Computed values

[PBE+D3(BJ)] Al6N5P (space group P-6m2): hole mass (harmonic mean over directions) = 1.609 m_e
[DFT (r2SCAN)] ordered Cd0.75Hg0.25S (space group P3m1), +2% strain applied along the [11-20] axis: hole mass (harmonic mean over directions) = 0.306 m_e, energy relative to the unstrained cell = 1.373 meV/atom, uniaxial stress, positive in tension = 0.916 GPa
[DFT (r2SCAN)] Mg3Se2Te (space group P63mc): hole mass (harmonic mean over directions) = 0.572 m_e
[DFT (PBE)] KLaAl2As2 (space group Pm) (remark: doubtful: the gap is so narrow that the bands may be inverted): hole mass (harmonic mean over directions) = 0.233 m_e
[DFT (r2SCAN)] RbBiO2 (space group R-3m): hole mass (harmonic mean over directions) = 1.840 m_e
[PBE+D3(BJ)] ordered W0.75Mo0.25SeTe (space group Pmm2), -1% strain applied along the [001] axis (remark: doubtful): hole mass (harmonic mean over directions) = 1.256 m_e
[DFT (r2SCAN)] AgCu7O4 (space group C2/m): hole mass (harmonic mean over directions) = 0.646 m_e
[DFT (PBEsol)] GeSi2O6 (space group C2), -2% strain applied along the [100] axis (remark: doubtful): hole mass (harmonic mean over directions) = 3.617 m_e
[DFT (PBEsol)] ordered Hg0.5Zn0.5S (space group Cm), -0.8% (001) biaxial strain: hole mass (harmonic mean over directions) = 0.161 m_e
[LAK] YScTaNbO8 (space group P2), -3.6% strain applied along the [001] axis: hole mass (harmonic mean over directions) = 1.899 m_e
[WC] Na5LiS6 (space group Amm2): hole mass (harmonic mean over directions) = 0.938 m_e
[AM05] ordered Sn0.25Ge0.25Si0.5O2 (space group Imm2): hole mass (harmonic mean over directions) = 1.339 m_e